tetragonal CdSiAs$_{2}$ (cadmium silicon diarsenide) (space group P$\bar{4}$m2) / LAK / density of states within about 0.2 eV of the Fermi level: 0.052 states/eV per atom
hexagonal HfPd$_{2}$Zn (space group P6$_{3}$/mmc) / r2SCAN / volume: 17 Å³ per atom
tetragonal LaPt$_{2}$Cu$_{2}$ (space group P4/mmm) / MACE-MPA-0 (machine-learned potential) (remark: without LO-TO splitting) / highest zone-center phonon: 221 cm⁻¹
rhombohedral potassium metaniobate (space group R3m), +1.5% uniaxial strain along [1-100] / AM05 / energy relative to the unstrained cell: 0.833 meV/atom / uniaxial stress, positive in tension: 1.557 GPa
rhombohedral MgGeN$_{2}$ (magnesium germanium nitride) (space group R3m), +0.5% uniaxial strain along [0001] / rev-vdW-DF2 / energy relative to the unstrained cell: 0.240 meV/atom / uniaxial stress, positive in tension: 1.394 GPa
monoclinic Mg$_{3}$ZnSe$_{3}$Te (space group Cm) / r2SCAN (remark: doubtful) / hole mass (harmonic mean over directions): 0.507 m_e
Cu2Te2Se (space group R-3m) / r2SCAN (remark: without LO-TO splitting) / highest zone-center phonon: 147 cm⁻¹
orthorhombic Pd$_{3}$Zn$_{2}$Al (space group Cmmm) / PBEsol / lowest optical phonon at the zone centre (negative if imaginary): 32.85 cm⁻¹
cubic V$_{7}$Ge (space group Pm$\bar{3}$) / rVV10 / formation energy: -0.1 eV per atom
cubic CaLaRh$_{2}$ (space group Fm$\bar{3}$m) / HSE06 / lowest optical phonon at the zone centre (negative if imaginary): 80.12 cm⁻¹
triclinic TiTeSe$_{2}$S$_{2}$ (space group P$\bar{1}$), +3.6% biaxial strain in the (100) plane / rVV10 (remark: without LO-TO splitting) / highest zone-center phonon: 284 cm⁻¹
CdI2-type SiS2 (space group P-3m1) / r2SCAN+rVV10 / density: 2.796 g/cm³ / mean distance to the nearest neighbour: 2.304 Å / lattice constant a: 3.280 Å / lattice constant c: 5.880 Å / mean distance from the Si site to its 6 nearest neighbours: 2.304 Å; vs experiment: SiS2 (orthorhombic, Ibam): density = 2.02 g/cm³